Simulation summary

SrCu2GeS4 [#152] was studied in DFT-HSE06, where its E_form equals -0.94 eV atom⁻¹. Within r2SCAN+rVV10, InGaTeSe [P-6m2] is found to have an E_form of -0.53 eV atom⁻¹. Tb4P3 [R-3m] was studied in r2SCAN+D4, where its E_form equals -1.59 eV atom⁻¹. Within DFT-HSE06, Bi4CrSi5O18 [#6] is found to have an E_form of -2.19 eV atom⁻¹. Within r2SCAN+rVV10, Ag2CdSiTe3S [#8] is found to have an E_form of -0.26 eV atom⁻¹. strontium ruthenium oxide (Sr2Ru3O8) [#12] was studied in DFT-r2SCAN, where its E_form equals -1.81 eV atom⁻¹. molybdenum zinc gallium nitride (Mo3Zn2GaN) [#227] was studied in DFT-r2SCAN, where its E_form equals -0.21 eV atom⁻¹. Within DFT-r2SCAN, Nb36B23S [#25] (ISPIN = 1) is found to have an E_form of -0.71 eV atom⁻¹. mercury bismuth arsenide (HgBiAs) [#160] (ISPIN = 1) was studied in r2SCAN+rVV10, where its E_form equals 0.07 eV atom⁻¹. Within DFT-PBEsol, pyrite-type FeTe2 is found to have an E_form of -0.21 eV atom⁻¹. When FeTe2 (Pnnm) is measured, the formation enthalpy is -17.2 kcal/mol (298 K). BaSrNiWO6 [#216] was studied in r2SCAN+U+rVV10, where its E_form equals -2.64 eV atom⁻¹. Within DFT-r2SCAN, CaCuGe2 [Cmcm] is found to have an E_form of -0.45 eV atom⁻¹. copper cadmium indium sulfide (CuCd2InS4) [#121] was studied in DFT-HSE06, where its E_form equals -0.70 eV atom⁻¹. yttrium niobium molybdenum fluoride (Y7NbMo8F48) [#2] was studied in r2SCAN+U, where its E_form equals -3.50 eV atom⁻¹. thallium copper telluride (TlCu2Te3) [#9] was studied in r2SCAN+rVV10, where its E_form equals -0.12 eV atom⁻¹. Within DFT-r2SCAN, orthorhombic MnNiGe [#62] is found to have an E_form of -0.32 eV atom⁻¹. Cu12OsO4(PO4)3 [#8] was studied in r2SCANh, where its E_form equals -1.11 eV atom⁻¹. titanium gallium nitride (Ti4GaN2) [#194] was studied in DFT-r2SCAN, where its E_form equals -1.37 eV atom⁻¹. alpha-PbO2-type TiO2 was studied in r2SCAN+rVV10, where its E_form equals -3.38 eV atom⁻¹. Measurements on TiO2 (phase not stated) find a formation enthalpy of -944.7 kJ/mol (298 K). scandium aluminum germanide (Sc5Al2Ge2) [#62] (ISPIN = 1) was studied in r2SCAN+rVV10, where its E_form equals -0.64 eV atom⁻¹. Within DFT-PBEsol, lanthanum osmium germanide (LaOsGe3) [#107] is found to have an E_form of -0.56 eV atom⁻¹. platinum ruthenium oxide (PtRu11O48) [#5] was studied in r2SCAN+rVV10, where its E_form equals -0.59 eV atom⁻¹. Within DFT-r2SCAN, intermetallic Zr5Hg4 [#193] is found to have an E_form of -0.21 eV atom⁻¹. gadolinium cobalt aluminum germanide (Gd2CoAl4Ge2) [#139] was studied in DFT-r2SCAN, where its E_form equals -0.66 eV atom⁻¹. Within r2SCAN+rVV10, Li2B2Se5 [#15] is found to have an E_form of -0.62 eV atom⁻¹. potassium tin arsenide (K2SnAs2) [#72] was studied in r2SCAN+rVV10, where its E_form equals -0.53 eV atom⁻¹. Within DFT-r2SCAN, sodium copper thorium telluride (Na2Cu2ThTe4) [#12] is found to have an E_form of -0.91 eV atom⁻¹. Within DFT-r2SCAN, Rb2CdGeSe4 [#121] is found to have an E_form of -0.96 eV atom⁻¹. intermetallic SrPdGa3 [#63] was studied in r2SCAN+rVV10, where its E_form equals -0.66 eV atom⁻¹. Within DFT-r2SCAN, Sc4C2Se [#166] is found to have an E_form of -1.02 eV atom⁻¹. Within DFT-r2SCAN, strontium silver tin sulfide (SrAg2SnS4) [#23] is found to have an E_form of -0.87 eV atom⁻¹. Within DFT-r2SCAN, LiSr2Fe2N3 [C2/c] is found to have an E_form of -0.70 eV atom⁻¹.